Simulation summary

crystal  system  theory  remark  share of the named motion in the band [%]
OH-terminated α-cristobalite SiO2(101) with 4.9 single Si-OH groups per nm²  band of the Ge-O stretch of OH bonded to Ge (mixed with the torsion of OH bonded to Ge; one mode per cell) at the reacting site after the step Ge-O-H* + HfCl4 → Ge-O-HfCl3* + HCl (earlier: GeCl4 binds at O-H and loses Cl as HCl, then H2O replaces the grafted group's Cl with OH, releasing HCl (three times)), lateral cell size 1.6 nm²  r²SCAN+rVV10  the product may have lower forms; less sure, as it couples to atoms that were held  41